{"compound": "wurtzite BeO", "space_group": "P63mc", "system": "vacancy of Be next to a vacancy of O, charge -2, atom: O with 3 Be at 1.54 to 1.55 Å, 1.8 Å from the defect", "method": "HSE06 ΔSCF on r2SCAN geometries", "remark": "such values missed their lab check", "core-level O 1s binding-energy shift (relative to the perfect crystal) [eV]": -2.79}
{"compound": "4H-silicon carbide", "system": "substitutional Sc impurity at the Si site (Sc_Si), in its lowest form at each charge", "method": "DFT-r2SCAN", "remark": "not checked against measurements", "lowest principal value of the elastic dipole (positive if it expands the crystal) (charge 0) [eV]": 9.7, "middle principal value of the elastic dipole (positive if it expands the crystal) (charge 0) [eV]": 14.2, "highest principal value of the elastic dipole (positive if it expands the crystal) (charge 0) [eV]": 15.5}
{"compound": "metal-ferroelectric-metal stack of (001)-oriented P4mm PbTiO3 and Pt(001) electrodes at zero bias", "system": "17 cation planes thick, ending in TiO2, at -2% biaxial strain, fcc Pt strained to fit the film, abrupt single-domain model", "method": "r2SCAN+rVV10", "remark": "not checked against measurements", "out-of-plane electric field in the film (negative if it opposes the polarization) [MV/cm]": 0.6}
{"compound": "clean Si0.75Ge0.25(001)-2×1", "system": "band of the rock of GeH3 bonded to Si (mixed with the motion of the slab's own bonds; 2 modes per cell) at the reacting site after the step GeH4(g) → GeH3* + H* (at the two atoms of one dimer (bare Si and bare Si)), 2.4 nm² cell", "method": "rev-vdW-DF2", "remark": "not checked against measurements; the product may have lower forms", "infrared intensity (per cell, field normal to the surface) [km/mol]": 1.4}
{"compound": "a free-standing (112) film of 8 cation layers cut from tetragonal (P42/nmc) HfO2", "system": "indexed on a 3.6 × 3.6 × 5.2 Å cell, in-plane lattice relaxed, with areas as cut, bare", "method": "r2SCAN+rVV10", "remark": "not checked against measurements; the film left that phase as it relaxed, and what it became depends on the search", "mean bond length of O bound to 2 cations (at the surface) [Å]": 2.00, "mean Bader charge of O bound to 2 cations (at the surface) [e]": -1.24, "mean bond length of O bound to 3 cations (at the surface) [Å]": 2.11, "mean Bader charge of O bound to 3 cations (at the surface) [e]": -1.30}
{"compound": "a shorted capacitor of polar (Pca21) Hf0.5Zr0.5O2 (001) on W(110) and under Mo(110)", "system": "8 cation planes thick, ordered alloy, bcc W and bcc Mo strained to fit the film, abrupt single-domain model, polarization counted from cubic fluorite, polarized away from the top interface", "method": "PBEsol on r2SCAN+rVV10 geometries", "remark": "the same calculation in HSE06 missed its lab check; sensitive to the k-mesh", "electron barrier (interface that the polarization points away from) [eV]": 1.44, "electron barrier (interface that the polarization points toward) [eV]": 1.56, "hole barrier (interface that the polarization points away from) [eV]": 2.60, "hole barrier (interface that the polarization points toward) [eV]": 2.49}
{"compound": "H-saturated 4H-SiC(000-1) with single-bilayer steps", "system": "reaction Cl(g) + H* → HCl(g) (abstraction by a radical) at a surface Si atom at a step's edge, 2.62 nm² cell", "method": "ωB97M-V//r2SCAN+rVV10", "remark": "not checked against measurements; a carrier lies partly on the slab's underside", "reaction energy (from the separated reactants to the separated products) [eV]": -0.47}
{"compound": "wurtzite-structure AlN with 8.33% of its cation sites occupied by B", "system": "(0001) film at -2% biaxial strain, one quasi-random Al44B4N48 cell, uniform polarization reversal through the layered hexagonal structure", "method": "r2SCAN+rVV10", "spontaneous polarization (half the charge switched along c) [μC/cm²]": 148.3, "mean travel of the anions relative to the cations [Å]": 1.224, "effective charge of an anion over its travel [e]": -2.92}
{"compound": "alpha-quartz silica", "space_group": "No. 154", "system": "As–B complex (As_Si–B_Si), charge 0, C1 symmetry, local vibrational mode: the 3rd highest of 3, in a phonon gap", "method": "HSE06 at r2SCAN's lattice", "remark": "its lab check passed, but had no case like this; the structure may be metastable in r2SCAN", "harmonic wavenumber [cm-1]": 949}
{"compound": "HfO2 (Pca2₁) doped with Te at 12.5% of the cation sublattice", "system": "stress-free, one quasi-random Hf28Te4O64 cell, uniform polarization reversal with the polar and spacer layers swapping roles", "method": "r2SCAN+rVV10", "remark": "this method missed its lab check; real films switch at far lower fields", "intrinsic coercive field from the path's steepest slope (forward) [MV/cm]": 17.9, "intrinsic coercive field from the path's steepest slope (backward) [MV/cm]": 16.0}
{"compound": "bare Mo(110)", "system": "C atom (in C4H4S; bonded to H and 2 C, and to Mo of the surface; C-C 1.43 to 1.44 Å, C-surface Mo 2.25 Å) of reacted thiophene (rearranged), coverage 0.89 per nm²", "method": "r2SCAN+rVV10", "remark": "other products may be lower", "bond length C-H [Å]": 1.09, "height above the adsorbate-free surface's top heavy atom [Å]": 2.3}
{"compound": "near-interface interstitial H atom in the Al2SiO5-on-GaN(0001) stack", "system": "5.1 Å into the GaN from interface 2, the N face, (000-1), of GaN against Al2SiO5, bonded to 1 Ga + 1 N at charge +1, bonded to 3 Ga at charge -1", "method": "DFT-r2SCAN", "remark": "one site in one model; shallow levels aren't counted", "stable charge with the Fermi level at the VBM of GaN [e]": 1, "stable charge with the Fermi level at the CBM of GaN [e]": -1}
{"compound": "hexagonal ruthenium (Ru)", "space_group": "No. 194", "system": "(0001) cleavage with P replacing Ru atoms at the fracture plane, 3.95 P per nm² or 1 per 4 primitive cells of the plane, neutral cell, cut between atomic planes 2.13 Å apart", "method": "PBEsol on rescaled r2SCAN geometries", "remark": "the same calculation in r2SCAN missed its lab check", "change in the relaxed work of separation per P atom (its segregation energy from the crystal to the new surface, negative if it embrittles) [eV]": -1.71, "relative change in the relaxed work of separation (from the pure crystal's) [%]": -17.9}
{"compound": "SiMe3(OEt) adsorbed on bare θ-TaN(0001), ending in Ta", "system": "coverage 1.12 per nm², intact", "method": "r2SCAN+rVV10", "remark": "this method missed its lab check; the surface is metastable, as it has a lower form; at best metastable, as a reacted form is lower in r2SCAN+rVV10", "adsorption energy (negative if bound) [eV]": -1.16}
{"compound": "monoclinic HZO (HfZrO4)", "space_group": "No. 7", "system": "interstitial Pd diffusion, an ordered alloy, path: the lowest for long-range travel along one line, charge +2", "method": "DFT-r2SCAN", "remark": "a rival form or path lies close; not checked against measurements", "migration volume (positive if pressure raises the barrier) [Å³]": 5.4, "slope of the migration barrier with tensile biaxial strain in the (001) plane [meV/%]": -66, "slope of the migration barrier with tensile strain under uniaxial stress along [100] [meV/%]": -21}
{"compound": "tetragonal Hf0.5Zr0.5O2:Ti (P42/nmc, Ti at 12.5% of cations)", "system": "clamped to the polar phase's (001) plane at +2% biaxial strain, in its own lowest orientation, one quasi-random Hf14Zr14Ti4O64 cell", "method": "r2SCAN+rVV10", "remark": "the tetragonal cell is distorted, and is tetragonal only on average", "effective coordination number of Ti": 4.7, "mean bond length of Ti [Å]": 1.910, "effective coordination number of Hf": 6.1, "mean bond length of Hf [Å]": 2.110, "effective coordination number of Zr": 6.3, "mean bond length of Zr [Å]": 2.140}
{"compound": "low-density a-InGaZnO4 model with ρ = 4.75 g·cm⁻³", "system": "O atom (neighbours Ga at 1.83 Å (which has 4 O), Ga at 1.85 Å (4 O), In at 2.18 Å (5 O), In at 2.40 Å (6 O); 2.96 Å from the defect) at interstitial H (charge -1; as H on metal; nearest metals Ga at 1.6 Å, In at 2.9 Å, Zn at 2.9 Å, In at 3.1 Å and Zn at 3.1 Å)", "method": "r2SCAN ΔSCF", "remark": "not checked against measurements; a learned potential made the glass; the structure isn't a minimum in HSE06; usually not the lowest form at this charge; includes a lasting rearrangement of the glass; without the cell's charged background, about 0.2 eV higher per unit of positive charge", "core-level O 1s binding-energy shift (relative to its element's mean in the defect-free film) [eV]": -0.01}
{"compound": "diamond cubic Si", "space_group": "Fd-3m", "system": "Ga on Si's site next to Pt on Si's site, net spin 0 μB at charge +1 and 1 μB at charge 0", "method": "DFT-r2SCAN", "remark": "from an extrapolated curve; such barriers missed their lab check, and real ones can be far lower", "classical capture barrier from the configuration-coordinate curves (electron capture at charge +1) [eV]": 1.17}
{"compound": "the reaction CH3CN* → CH2CN* + H* on Ni/Si-terminated NiSi(111)", "method": "r2SCAN+rVV10//rev-vdW-DF2", "remark": "the same calculation in rev-vdW-DF2 missed its lab check", "activation barrier from the adsorbed reactant [eV]": 1.05, "energy of the transition state relative to the gas-phase reactant [eV]": -1.08}
{"compound": "Cu3Au-type VIr3", "system": "r2SCAN structure", "method": "LAK + Boltzmann transport with a constant relaxation time", "remark": "the same calculation in r2SCAN missed its lab check on Hall coefficients for a constant mean free path", "ordinary weak-field Hall coefficient at 295 K (negative if electron-like) [×10⁻¹⁰ m³/C]": 3.34}
{"compound": "NH3 adsorbed on the clean NiO(100) surface", "system": "coverage 0.73 per nm², intact", "method": "r2SCAN+rVV10", "remark": "no Hubbard U", "deformation energy of the surface [eV]": 0.09, "deformation energy of the adsorbate [eV]": 0.01, "interaction energy of the deformed adsorbate and surface [eV]": -1.14, "nonlocal dispersion term of the adsorption energy [eV]": -0.15, "zero-point energy change on adsorption [eV]": 0.10, "highest harmonic wavenumber of the adsorbate [cm-1]": 3576}
{"compound": "aqueous equilibrium [Cr(H2O)6]³⁺ + C6H5O7³⁻ ⇌ [Cr(C6H5O7)(H2O)3] + 3 H2O", "system": "ligand, in any protonation state: citrate", "method": "ωB97M-V/SMD//B3LYP-D4 with 12 explicit outer waters", "remark": "this method missed its lab check; the method's mean absolute error on like measurements is 1.8 log units", "log10 of the binding constant at 25 °C": 18.9, "standard Gibbs energy of reaction at 25 °C [kJ/mol]": -107.8}
{"compound": "HF adsorbed on Si-terminated IrSi(011) (axes b < a < c)", "method": "rev-vdW-DF2", "zero-point energy change on adsorption [eV]": 0.03, "net Bader charge on the adsorbate [e]": -0.09, "work function change on adsorption (one adsorbate per 1.57 nm²) [eV]": 0.34, "highest harmonic wavenumber of the adsorbate [cm-1]": 3420}
{"compound": "gas-phase reaction MoOCl4 + Si(OCH3)(OSiH3)3 → MoO(CH3O)Cl3 + SiCl(OSiH3)3", "system": "second reactant: a molecular model of a methoxy group; surface modeled: silica", "method": "ωB97M-V//ωB97X-D3(BJ)", "remark": "not checked against measurements", "activation enthalpy at 298 K (from separated reactants, singlet path) [kJ/mol]": 37.4}
{"compound": "substitutional nitrogen impurity (N_O) in an amorphous oxide of In and Ga in the atomic ratio 2:1", "system": "at an O site originally bonded to Ga at 1.92 Å, Ga at 1.93 Å, In at 2.12 Å, In at 2.17 Å", "method": "HSE06 (relaxed in HSE06)", "remark": "a learned potential made the glass; not checked against measurements, and a related check on crystals missed; one site in one model", "transition level above valence band (+1/-1) [eV]": 1.61}
{"compound": "Au adatom on free-standing monolayer 2H-MoTe2", "method": "DFT-HSE06", "remark": "not checked against measurements", "binding energy of the free neutral atom to the sheet (positive if bound) [eV]": 0.80}
{"compound": "3R-molybdenum disulfide", "space_group": "No. 160", "system": "substitutional Si impurity at the Mo site (Si_Mo)", "method": "DD-RSH-CAM", "emission width at 300 K (electron capture at charge -1) [eV]": 0.17}
{"compound": "interstitial Ga atom in amorphous hydrogenated silicon carbonitride, a-SiCN:H, containing 21 at.% H", "system": "charge +2, Fermi level at mid-gap, mean over cells' lowest sites", "method": "r2SCAN+rVV10 on r2SCAN geometries", "remark": "not checked against measurements; the glass is a bond-switching model; the guest binds to a flaw of the glass in some cells; the glass settled further in some cells", "solution energy (against bulk Ga) [eV]": 1.39, "solution energy (against a free Ga atom) [eV]": -1.64}
{"compound": "TiI4 + HN(CH3)2 → Ti(N(CH3)2)I3 + HI (protonolysis, gas phase)", "method": "r2SCAN-D4//ωB97X-D3(BJ)", "remark": "the same calculation in ωB97M-V missed its lab check on activation energies; the saddle lies below the separated products", "activation enthalpy at 298 K (from separated reactants, singlet path) [kJ/mol]": 13.6}
{"compound": "A15 Mo3Os", "space_group": "Pm-3n", "system": "r2SCAN structure", "method": "PBEsol + Boltzmann transport with a constant mean free path", "remark": "the same calculation in r2SCAN missed its lab check; the mean Hall coefficient's sign depends on the scattering that is assumed", "apparent carrier density from the size of the mean Hall coefficient at 295 K [×10²² cm⁻³]": 14.2, "Hall mobility at 295 K per nm of mean free path [cm²/(V s)]": 0.568}
{"compound": "O adatom overlayer on W(110)", "system": "1.14 nm² cell", "method": "optB88-vdW//rev-vdW-DF2", "remark": "the surface itself rearranges; lies above a mixture of thinner and denser layers in rev-vdW-DF2", "mean formation energy per adsorbate (17.6 per nm², against O2(g)) [eV]": -3.51}
{"compound": "COOH(a) → CO(a) + OH(a), Al3Sc(111), Al/Sc termination", "method": "r2SCAN+rVV10//rev-vdW-DF2", "remark": "the same calculation in rev-vdW-DF2 missed its lab check", "activation barrier from the adsorbed reactant [eV]": 0.64}